Within PBE0, half-Heusler TiCoSb (uniaxial strain ε = -1.2% along [110]) is found to have a calculated band-gap energy of 2.11 eV.

Ta2CN in #129 (+2% equibiaxial strain in (100)) was studied in PBE, where its calculated band-gap energy equals 0.00 eV.

Within PBEsol, Hg4Zn4S5Se3 in Cm (+3% uniaxial strain along [100], other dimensions held) (remark: doubtful: the gap is so narrow that the bands may be crossed or inverted) is found to have a calculated band-gap energy of 0.10 eV.

HfSi5N8 in #6 ((001) biaxial strain, ε∥ = +3.6%, ε⊥ = 0) was studied in HSE06@PBE, where its calculated band-gap energy equals 4.15 eV.

TiCr2NbO8 in #65 was studied in optB88-vdW, where its calculated band-gap energy equals 0.00 eV.

ordered SnHf0.5Ti0.5O3 in #38 was studied in PBE, where its calculated band-gap energy equals 2.17 eV.

ordered Sn0.5Ge0.5Si2N4 in #6 (uniaxial strain ε = -1.2% along [100]) was studied in HSE06@PBE, where its calculated band-gap energy equals 4.09 eV.

Within r2SCAN, TiTaNb2Co8 in #160 (-1.5% equibiaxial strain in (0001)) is found to have a calculated band-gap energy of 0.00 eV.

Within optB88-vdW, ordered InSe0.5S0.5 in #160 ((0001) biaxial strain, ε∥ = +1.5%, ε⊥ = 0) (remark: doubtful: the gap is so narrow that the bands may be crossed or inverted) is found to have a calculated band-gap energy of 0.12 eV.

V2WTa2C5 in R-3m was studied in PBE, where its calculated band-gap energy equals 0.00 eV.

ordered In0.5Al0.5As0.5Sb0.25P0.25 in #6 (+2% equibiaxial strain in (100)) was studied in GW (G0W0 from PBEsol), where its calculated band-gap energy equals 0.77 eV.

Within HSE06@PBE, NaLi2F3 in #139 (uniaxial strain ε = +2% along [001]) is found to have a calculated band-gap energy of 9.43 eV.